Computed values

LiAg2Ge (Fm-3m) by DFT-r2SCAN -> formation energy -0.13 eV atom⁻¹
La$_2$Au$_2$GePb (#156) by DFT-PBEsol (remark: doubtful: it includes the strain energy of another functional's geometry) -> formation energy -0.73 eV atom⁻¹
BaCaSn$_2$O$_6$ (#123) by DFT-r2SCAN (remark: doubtful: it includes the strain energy of another functional's geometry) -> formation energy -2.41 eV atom⁻¹
TiPtSi (#62) by DFT-PBEsol -> formation energy -1.08 eV atom⁻¹